We ran MACE-MPA-0 (machine-learned potential) on the Ru₃Co₂Ni₂(010) surface (space group Cm, no. 8) (thickness t = 6.4 Å) and found that its specific surface energy is 2.60 J/m2.

We ran HISS on the (101) surface of Ca3Pd2 (space group P4/mbm) (14.5 Å film) (remark: doubtful: it includes the strain energy of another functional's geometry) and found that its specific surface energy is 0.82 J/m2.

We ran PBEsol on the V₅Sb₄(110) surface (space group I4/m, no. 87) (thickness t = 20.7 Å) and found that its specific surface energy is 0.70 J/m2.

When the (010) surface of LaZn2GaGe (space group Imm2) (4.3 Å film) is calculated with SevenNet-l3i5 (machine-learned potential), the specific surface energy is 0.65 J/m2.

We ran SevenNet-l3i5+D3(BJ) (machine-learned potential) on the (100) surface of Ba2SrB2O6 (space group C2/m) (8.5 Å film) and found that its specific surface energy is 0.94 J/m2.

When the Co₂Cu₅(100) surface (space group C2/m, no. 12) (thickness t = 12.3 Å) is calculated with HSE06 (remark: doubtful: it includes the strain energy of another functional's geometry), the specific surface energy is 1.42 J/m2.

We ran HSE06 on the CaLa₂Ni₄Ga₂(010) surface (space group C2/m, no. 12) (thickness t = 8.3 Å) (remark: doubtful: it includes the strain energy of another functional's geometry) and found that its specific surface energy is 1.22 J/m2.

When the (110) surface of Sr2PdAg (space group P4/mmm) (7.9 Å film) is calculated with PBEsol, the specific surface energy is 0.61 J/m2.

We ran r2SCAN on the (110) surface of Cs2KCrBr6 (space group Fm-3m) (11.8 Å film) and found that its specific surface energy is 0.19 J/m2.

When the Ag₂Ga₂SSe₃(100) surface (space group C2, no. 5) (thickness t = 16.3 Å) is calculated with SevenNet-l3i5 (machine-learned potential), the specific surface energy is 0.48 J/m2.

When the Mg₂Si₃O₈(110) surface (space group C2/m, no. 12) (thickness t = 4.7 Å) is calculated with rigid-ion Morse (force field), the specific surface energy is 0.97 J/m2.

We ran r2SCAN on the ordered Cd₀.₆Zn₀.₄Te(010) surface (space group Cm, no. 8) (thickness t = 6.7 Å) and found that its specific surface energy is 0.30 J/m2.

When the Co₄Ga₃Ge(110) surface (space group P4/mmm, no. 123) (thickness t = 4.0 Å) is calculated with r2SCAN (remark: doubtful), the specific surface energy is 1.30 J/m2.

When the InAl₄N₂P₃(112̄0) surface (space group R3m, no. 160) (thickness t = 5.5 Å) is calculated with PBEsol, the specific surface energy is 0.91 J/m2.

When the SrHfPd₂(110) surface (space group P4/mmm, no. 123) (thickness t = 9.6 Å) is calculated with r2SCAN, the specific surface energy is 0.89 J/m2.

When the (100) surface of Fr2PoCl4Br2 (space group I4/mmm) (7.7 Å film) is calculated with r2SCAN, the specific surface energy is 0.10 J/m2.

When the (100) surface of CoPt3 (space group I4/mmm) (7.6 Å film) is calculated with r²SCAN+rVV10 (remark: doubtful: it includes the strain energy of another functional's geometry), the specific surface energy is 2.43 J/m2.

We ran PBEsol on the (001) surface of α-TeVO4 (space group P21/c) (18.1 Å film) and found that its specific surface energy is 0.54 J/m2.

We ran PBEsol on the Cd₃Hg₂S₂Te₃(010) surface (space group Cm, no. 8) (thickness t = 4.4 Å) and found that its specific surface energy is 0.20 J/m2.

We ran HSE06 on the Ni₈SnAs₂(001) surface (space group P1̄, no. 2) (thickness t = 18.0 Å) (remark: doubtful: it includes the strain energy of another functional's geometry) and found that its specific surface energy is 1.68 J/m2.

We ran SevenNet-0 (machine-learned potential) on the Sr₃Mg₂Al₄(010) surface (space group C2/m, no. 12) (thickness t = 9.6 Å) and found that its specific surface energy is 0.51 J/m2.

We ran r2SCAN on the MgPbSnSe₃(112̄0) surface (space group P3m1, no. 156) (thickness t = 6.2 Å) and found that its specific surface energy is 0.47 J/m2.

We ran PET-OMAD-S (machine-learned potential) on the Ba₂YS₃(112̄0) surface (space group P3̄m1, no. 164) (thickness t = 12.5 Å) and found that its specific surface energy is 0.71 J/m2.

We ran r2SCAN on the (11-20) surface of BaIrRhCu (space group R3m) (8.7 Å film) (remark: doubtful) and found that its specific surface energy is 1.40 J/m2.